Calculations on interstitial H in Zn3Mo2O9 (P21/m) with r²SCAN with HSE06 band edges yield a zero-phonon line energy E<sub>ZPL</sub> for capture of a hole by the defect with charge 0 of 3.38 eV, a lattice relaxation energy for hole capture by the 0 charge state of 1.11 eV, a mean phonon energy E<sub>ph</sub> for capture of a hole by the 0 charge state of 81 meV, a lower bound on the Huang–Rhys factor S for hole capture in charge state 0 of 13.7, a crossing-point barrier for nonradiative multiphonon hole capture by the center in charge state 0 of 1.16 eV and a PL peak position for radiative hole capture by the 0 charge state of 2.27 eV.

Calculations on a Ni dopant on a Ta site in calcium pyrotantalate (Ca<sub>2</sub>Ta<sub>2</sub>O<sub>7</sub>) (C2/m) with r²SCAN with HSE06 band edges (remark: further charges may be stable) yield a ZPL of the conduction-band-to-defect transition (initial charge state -1) of 3.34 eV, a reorganization energy for electron capture by the q = -1 defect of 0.82 eV, a mean phonon energy ħω for electron capture at q = -1 of 74 meV, a HR factor S, lower limit (e⁻ capture, charge state -1) of 11.1, a classical CC-diagram barrier to nonradiative electron trapping by a defect of charge -1 of 1.93 eV and a photoluminescence peak energy for radiative recombination of a conduction-band electron with the defect in charge state -1 of 2.52 eV.